First-principles data

We ran r²SCAN on an In atom (bonded to 6 O; 3.09 Å from the defect) at interstitial H (charge +1; as a hydroxyl; nearest metals Ga at 2.5 Å, Zn at 2.5 Å, Zn at 2.9 Å, In at 3.1 Å and In at 3.4 Å) in low-density amorphous InGaZnO4 (5.24 g/cm³) (remark: such values missed their lab check, which had only other elements; a learned potential made the glass; the sign means little, as η is near 1) and found that its QCC C_Q for In-115 is -173 MHz and its EFG asymmetry parameter η is 0.92.